First-principles data

GGA-PBE predicts that SnPb₂CdZnSe₅ (space group Cm) (remark: doubtful: the cell and its end members may not have kept one structure) has a Pb₃CdZnSe₅–Sn₃CdZnSe₅ mixing energy (Cm endmembers as reference) of 2.810 meV atom⁻¹.
GGA-PBE predicts that an antimony atom occupying a tellurium lattice site (next to 3 Ti) in a sheet of TiPtSe₂Te₂ (1 out of 8) (remark: doubtful) has a vacuum work function of 5.0 eV.